crystal & case & method & remark & quadrupole coupling C_Q of ⁶⁷Zn [MHz] \\
\hline
low-density a-InGaZnO4 model with ρ = 4.75 g·cm⁻³ & Zn atom (bonded to 4 O at 1.91 to 2.15 Å), no defects, quench #2 & r2SCAN with semicore states & such values missed their lab check; a learned potential made the glass & 45.8 \\